Calculated properties

| Compound | System | Functional | Remark | Result |
|---|---|---|---|---|
| borophosphosilicate glass with three B and two P to 14 Si (modelled as Si28B6P4O75) | reaction P-O + H2 → P-H + H-O of one molecule with one P-O bond, at one 1.57 Å bond picked as typical, with the attacked P bonded to 4 O, and the leaving O to 1 P and 1 Si at an angle of 128° to the bond, in the product | r²SCAN+rVV10 | the glass is a bond-switching model | attacked-P Bader charge 3.49 e; Bader effective charge of the departing O atom -1.45 e; net atomic charge of the molecule's attacking H from Bader analysis -0.50 e; Bader charge q(H) of the transferred atom 0.64 e |
| PSG with a cation fraction P/(P + Si) of 1/9 (model Si32P4O74) | reaction P-O + HF → P-F + H-O of one molecule with one P-O bond, at one 1.57 Å bond picked as typical, with the attacked P bonded to 4 O, and the leaving O to 1 P and 1 Si at an angle of 132° to the bond, before the molecule comes | r²SCAN+rVV10 | the glass is a bond-switching model | attacked-P Bader charge 3.76 e; Bader effective charge of the departing O atom -1.59 e |